DFT-HSE06 run on Cu3O2(BO3) (P21/c) finished: sizes of the largest moments within atomic spheres (Cu) = 0.73 μB, sizes of the largest moments within atomic spheres (O) = 0.13 μB
DFT-HSE06 run on Ba₇Ir₆O₁₉ (#12) finished: sizes of the largest moments within atomic spheres (Ir) = 0.51 μB, sizes of the largest moments within atomic spheres (O) = 0.12 μB